GB diffusion of self-interstitial Ru in CsCl-type RuAl along the symmetric Σ5 (210) boundary with tilt axis [001] was studied in PBEsol (remark: not checked against measurements; the defect's lowest form includes an antisite, and might come apart), where its defect formation energy at the boundary minus that of the same defect in bulk RuAl equals -3.17 eV.